Computed values

According to SevenNet-l3i5 (machine-learned potential), rhombohedral BaSr$_2$Lu$_4$O$_9$ in R32, No. 155 has a G$_H$ of 56.82 GPa, a Young's modulus (Voigt–Reuss–Hill average) of 146.1 GPa, an elastic stiffness constant C$_{11}$ of 203.8 GPa, an elastic stiffness constant C$_{12}$ of 81.90 GPa, an elastic stiffness constant C$_{13}$ of 53.74 GPa and an elastic stiffness constant C$_{33}$ of 234.5 GPa.
According to PET-OMAD-S (machine-learned potential), Cu4Si2TeSe5 in P1 has a G$_H$ of 28.17 GPa, a Young's modulus (Voigt–Reuss–Hill average) of 74.40 GPa, a maximum phonon frequency at Γ (simulation cell) of 403.6 cm-1, a formation energy referenced to the Cc phases of Cu$_2$SiSe$_3$ and Cu$_2$SiTe$_3$ of 12.59 meV per atom, a Hill-averaged Poisson ratio of 0.320 and a polycrystalline longitudinal elastic wave velocity v$_l$ of 4.415 km s⁻¹.